- GaRu (Pm-3m), in the RuSi lattice: SevenNet-l3i5 (machine-learned potential) Hill shear modulus 69.75 GPa, VRH-averaged elastic modulus E 192.8 GPa, second-order elastic constant C<sub>11</sub> 376.5 GPa, second-order elastic constant C<sub>12</sub> 218.7 GPa, second-order elastic constant C<sub>44</sub> 64.24 GPa, Poisson's ratio (Voigt–Reuss–Hill average) 0.382